Calculated properties

Crystal  Theory  Remark  Result
hexagonal K₃Sb(10-10) covered by orthorhombic InVO₄(011)  r2SCAN+rVV10  -  work of separation 1.16 J/m²; shortest distance across 2.13 Å; interface dipole 2.71 eV
tetragonal Cu₂WS₄(001) covered by cubic AlAs(110)  r2SCAN+rVV10  -  work of separation 0.34 J/m²; shortest distance across 2.37 Å; interface dipole 0.54 eV
P4/mbm Ta3B2(110) on Pm-3m TmTl(110)  r2SCAN+rVV10  -  work of separation 3.21 J/m²; shortest distance across 2.99 Å; contact potential 1.01 eV
Fe(110) on Ga₂O₃(0001) (corundum structure)  r2SCAN+rVV10  this method failed a lab check: a work of adhesion's change between two substrates  work of separation 1.75 J/m²; work of adhesion (at most twice the metal's surface energy) 1.75 J/m²; contact angle 113 degrees